Within GGA-PBEsol, AlInO₅Zn₂ [P6₃/mmc] (remark: without LO-TO splitting) is found to have a highest-frequency Γ mode without LO–TO splitting of 717 cm⁻¹.
Within GGA-PBEsol, PtRu [P4/mmm] (remark: without LO-TO splitting) is found to have a highest-frequency Γ mode without LO–TO splitting of 212 cm⁻¹.